Calculated properties

In$_3$Ca$_7$N$_2$ (No. 65) by r²SCAN → second-order elastic constant C$_{11}$ 94.4 GPa, second-order elastic constant C$_{12}$ 24.0 GPa, second-order elastic constant C$_{13}$ 32.5 GPa, second-order elastic constant C$_{22}$ 70.6 GPa, second-order elastic constant C$_{23}$ 38.4 GPa, second-order elastic constant C$_{33}$ 81.1 GPa